First-principles data

| Formula | Functional | Remark | TS Ru···P distance (bond cleavage) [angstrom] | Imaginary frequency of the transition state (magnitude, rigid slab) [cm-1] | net atomic Bader charges summed over the adsorbate in the transition state [e] | Zero-point energy contribution to the forward activation barrier [eV] |
|---|---|---|---|---|---|---|
| the reaction RuH(PF2)(PF3)* → RuH(PF3)* + PF2* on Ru(0001) | rev-vdW-DF2 | the barrier may be too low, as DFT didn't follow the whole path; an earlier saddle may be higher | 3.16 | 22 | -0.34 | -0.03 |